Calculated properties

* aluminum antimonide (space group F-43m), Na in an interstitial position, with the pure elements as reservoirs: rev-vdW-DF2 with HSE06 band edges (remark: a lower state may be missing; not checked against measurements) defect formation energy with E_F halfway between the VBM and CBM 0.41 eV, q minimizing the formation energy E_f(q) at E_F = E_g/2 above the VBM 1 e
* rutile GeO2 (space group P42/mnm), interstitial C, with the pure elements as reservoirs: r2SCAN with HSE06 band edges (remark: a lower state may be missing; not checked against measurements) defect formation energy with E_F halfway between the VBM and CBM 3.89 eV, q minimizing the formation energy E_f(q) at E_F = E_g/2 above the VBM 2 e
* rhombohedral molybdenum disulfide, N in an interstitial position, with the pure elements as reservoirs: rev-vdW-DF2 with HSE06 band edges (remark: a lower state may be missing; not checked against measurements) defect formation energy with E_F halfway between the VBM and CBM 2.37 eV, q minimizing the formation energy E_f(q) at E_F = E_g/2 above the VBM -1 e
* tetragonal tin monoxide, F-on-O substitution, with the pure elements as reservoirs: r2SCAN+rVV10 with HSE06 band edges (remark: an unsure finite-size correction; not checked against measurements) defect formation energy with E_F halfway between the VBM and CBM -0.32 eV, q minimizing the formation energy E_f(q) at E_F = E_g/2 above the VBM 1 e
* ordered In0.75Al0.25As (space group P-43m), C-on-In substitution, an ordered alloy, with the pure elements as reservoirs: rev-vdW-DF2 with HSE06 band edges (remark: not checked against measurements) defect formation energy with E_F halfway between the VBM and CBM 3.92 eV, q minimizing the formation energy E_f(q) at E_F = E_g/2 above the VBM 1 e
* cubic yttrium oxide, Mg in an interstitial position, with the pure elements as reservoirs: HSE06 (remark: a lower state may be missing; not checked against measurements) defect formation energy with E_F halfway between the VBM and CBM -0.09 eV, q minimizing the formation energy E_f(q) at E_F = E_g/2 above the VBM 2 e, energy of formation for net charge +2 with the electron chemical potential at the VBM -5.74 eV, energy of formation for net charge +1 with the electron chemical potential at the VBM -1.00 eV, energy of formation for net charge 0 with the electron chemical potential at the VBM 3.99 eV
* hexagonal lanthanum oxide (space group P-3m1), Ta in an interstitial position, with the pure elements as reservoirs: r2SCAN with HSE06 band edges (remark: a lower state may be missing; an unsure finite-size correction; not checked against measurements) defect formation energy with E_F halfway between the VBM and CBM 0.73 eV, q minimizing the formation energy E_f(q) at E_F = E_g/2 above the VBM 5 e
* zincblende indium phosphide, Ge-on-P substitution, with the pure elements as reservoirs: rev-vdW-DF2 with HSE06 band edges (remark: not checked against measurements) defect formation energy with E_F halfway between the VBM and CBM 1.35 eV, q minimizing the formation energy E_f(q) at E_F = E_g/2 above the VBM -1 e
* FeSi-type RuSi (space group P213), Br on Si's site, with the pure elements as reservoirs: HSE06 (remark: an unsure finite-size correction; not checked against measurements) defect formation energy with E_F halfway between the VBM and CBM 5.73 eV, q minimizing the formation energy E_f(q) at E_F = E_g/2 above the VBM 1 e, energy of formation for net charge +1 with the electron chemical potential at the VBM 5.35 eV, energy of formation for net charge 0 with the electron chemical potential at the VBM 5.79 eV
* CuAu-I Ga0.5Al0.5As, Cu-on-Al substitution, an ordered alloy, with the pure elements as reservoirs: r2SCAN with HSE06 band edges (remark: not checked against measurements) defect formation energy with E_F halfway between the VBM and CBM 2.08 eV, q minimizing the formation energy E_f(q) at E_F = E_g/2 above the VBM -1 e
* cubic boron phosphide, H-on-P substitution, with the pure elements as reservoirs: r2SCAN with HSE06 band edges (remark: not checked against measurements) defect formation energy with E_F halfway between the VBM and CBM 4.88 eV, q minimizing the formation energy E_f(q) at E_F = E_g/2 above the VBM 0.00 e
* cubic calcium fluoride, Ni in an interstitial position, with the pure elements as reservoirs: rev-vdW-DF2 with HSE06 band edges (remark: a lower state may be missing; not checked against measurements) defect formation energy with E_F halfway between the VBM and CBM 3.85 eV, q minimizing the formation energy E_f(q) at E_F = E_g/2 above the VBM 1 e